DFT results

Within r2SCAN meta-GGA, SrCaNd₂Ga₂O₈ (P2₁, monoclinic) is found to have a separation ΔE between the top valence band and the next lower band at the hole band edge of 0.00 eV. Within a calculation of effective masses (r2SCAN on HSE06's structure, without spin-orbit coupling), MgBe₃S₄ (P6₃mc, hexagonal) is found to have a separation ΔE between the top valence band and the next lower band at the hole band edge of 0.00 eV. Within r2SCAN meta-GGA, DyLuCu₂O₄ (P3̄m1, trigonal) is found to have a separation ΔE between the top valence band and the next lower band at the hole band edge of 0.00 eV. Within r2SCAN meta-GGA, NaPtAsSeS (P21) is found to have a separation ΔE between the top valence band and the next lower band at the hole band edge of 0.07 eV. Within a calculation of effective masses (r2SCAN on HSE06's structure, without spin-orbit coupling), ZnSnN₂ (zinc tin nitride) (P3m1, trigonal) is found to have a separation ΔE between the top valence band and the next lower band at the hole band edge of 0.69 eV. Within a calculation of effective masses (r2SCAN on HSE06's structure, without spin-orbit coupling), wurtsalt ZnZrN2 (P3m1) is found to have a separation ΔE between the top valence band and the next lower band at the hole band edge of 0.00 eV. Within a calculation of effective masses (r2SCAN on HSE06's structure, without spin-orbit coupling), CaSb2O4 (P42/mbc) is found to have a separation ΔE between the top valence band and the next lower band at the hole band edge of 0.00 eV. Ti₁₅Sn₄WO₄₀ (P1, triclinic) was studied in r2SCAN meta-GGA, where its separation ΔE between the top valence band and the next lower band at the hole band edge equals 2.64 eV, its smallest energy separation to the next band among states near the valence band maximum equals 1.93 eV and its splitting between the spin-up and spin-down valence band maxima equals 0.00 eV. Li6MgTe4 (P42/nmc) was studied in r2SCAN meta-GGA, where its separation ΔE between the top valence band and the next lower band at the hole band edge equals 0.00 eV. Within a calculation of effective masses (r2SCAN on HSE06's structure, without spin-orbit coupling), LiSi₂N₃ (Cmc2₁, orthorhombic) is found to have a separation ΔE between the top valence band and the next lower band at the hole band edge of 0.11 eV. Be₃Ga₄Si₃B₂N₁₂ (Pc, monoclinic) was studied in a calculation of effective masses (r2SCAN on HSE06's structure, without spin-orbit coupling), where its separation ΔE between the top valence band and the next lower band at the hole band edge equals 0.01 eV. BaCaHfO₄ (Pnma, orthorhombic) was studied in a calculation of effective masses (r2SCAN on HSE06's structure, without spin-orbit coupling), where its separation ΔE between the top valence band and the next lower band at the hole band edge equals 0.02 eV.